First-principles data

Crystal, Space group, Case, Method, Remark, Result, experiment
LiBaP, "P6₃/mmc, No. 194", -, r2SCAN+rVV10, -, calculated minimum direct energy gap 1.34 eV, -
PtGeTe, "P2₁3, No. 198", -, r2SCAN+rVV10, -, D_calc 10.62 g/cm3; E_compound − E_competing phases 24 meV/atom, -
CdGa₄ON₄, "Imm2, No. 44", temperature: 300, "Boltzmann equation in PET-MAD, on a structure that the potential relaxed and DFT didn't", -, "wave-like tunneling fraction of κ_L at 300 K from the Boltzmann transport equation with a machine learning potential 0.61 %; fractional four-phonon scattering rate Γ_4/Γ_tot of heat-carrying phonons at 300 K from the Boltzmann transport equation (BTE) using an ML interatomic potential 4.8 %; MLIP-BTE mean free path Λ_50 at 50% thermal conductivity accumulation at 300 K 134.8 nm; κ_L along a at 300 K (MLIP, BTE) 49.63 W/(m·K); κ_L along b at 300 K (BTE, MLIP) 28.76 W/(m·K); c-axis lattice thermal conductivity at 300 K from the Boltzmann transport equation with a machine-learned potential 36.50 W/(m·K)", -
CeV₄O₁₂, "I4₁/acd, No. 142", -, r²SCAN, -, shear modulus 26 GPa; elastic modulus (E) 67 GPa, -
Ti₃O₄, "C2/m, No. 12", -, "r2SCAN+U with independent particles and r2SCAN+U's gap, where absorption reaches 1 per μm", "by direct transitions alone, 0.48 eV above the indirect gap", photon energy at which the absorption coefficient reaches 1 μm⁻¹ 1.03 eV, -
Zr₂Nb₄Pb, "I4/mmm, No. 139", -, r²SCAN, -, ω_log (r2SCAN) 13.2 meV; intrinsic London penetration depth calculated with r²SCAN 58 nm; r2SCAN superconducting coherence length in the clean limit 42 nm; Fermi-surface variation of the superconducting energy gap Δ calculated with r2SCAN 54 %; λ⟨ω²⟩ (r2SCAN) 227 meV²; defect-free depairing current density j_dp 73 MA/cm², -
Cs₂BiSb, "P2₁/c, No. 14", temperature: 300, Boltzmann equation in r2SCAN+rVV10, -, "isotropic average of the lattice thermal conductivity tensor at 300 K (Boltzmann transport, r2SCAN meta-GGA) 0.30 W/(m·K); lowest principal lattice thermal conductivity at 300 K from the phonon Boltzmann equation with r2SCAN force constants 0.20 W/(m·K); anisotropy factor κ_lat(max)/κ_lat(min) at T = 300 K from the BTE with the r2SCAN meta-GGA 2.11; mean relative phonon linewidth at 300 K (dispersion-corrected r2SCAN) 4.0 %; off-diagonal share of the phonon thermal conductivity at 300 K (r2SCAN including dispersion interactions) 29 %", -
Tb₃Al, "P6₃/mmc, No. 194", -, linear response in r2SCAN, -, EPC constant λ 0.95, -
Hf₃Ti₂TaN₆, "P6₃/mmc, No. 194", -, r²SCAN, -, bulk elastic modulus 281 GPa, -
RuB₃, "P-6m2, No. 187", -, r²SCAN, -, formation energy from the elements -0.16 eV/atom, -
KNaLiP₇, "P2₁2₁2₁, No. 19", -, r²SCAN, -, volume per atom 24.4 Å3/atom, -
AlSb, "P-42₁m, No. 113", -, r2SCAN+rVV10, -, D_calc 4.03 g/cm3; E_compound − E_competing phases 174 meV/atom; E_coh 3.33 eV/atom, "AlSb (F-43m): cohesive energy = 3.6 eV per atom (enthalpy of atomisation); AlSb (sphalerite, F-43m): density = 4.218 g/cm³"
Cu2Si2As3P, Cmm2, -, r²SCAN, -, "RMS Fermi velocity v_F,rms 5.61 10⁵ m/s; plasma frequency along the a axis 4.33 eV; plasma frequency for light polarized along b 3.97 eV; c-axis plasma frequency 2.40 eV", -
LaPd₄Au₇Hg, "Imm2, No. 44", -, r²SCAN, -, volume per atom 18.6 Å3/atom, -
Sn₂Ge₃SiO₁₂, "Cmm2, No. 35", -, r²SCAN, -, D_calc 6.28 g/cm3; E_compound − E_competing phases 82 meV/atom; E_coh 5.12 eV/atom, -
Be₂BO₂(BO₃), "Ima2, No. 46", -, r²SCAN, -, D_calc 2.62 g/cm3; E_compound − E_competing phases 10 meV/atom; E_coh 6.55 eV/atom, -